Cl loss from WOCl₄* to give WOCl₃* and Cl* on the Si-terminated (112) facet of tetragonal-phase WSi₂ already carrying 18.5 W adatoms per nm², 1.24 nm² cell by rev-vdW-DF2 (remark: the layer is metastable; further bonds break past the saddle) -> W–Cl distance in the transition state, breaking bond 3.03 Å, modulus of the imaginary harmonic frequency of the transition structure on a rigid slab 65 cm⁻¹, q_ads(TS), net Bader charge -1.84 e, ZPVE correction to the forward barrier height -0.01 eV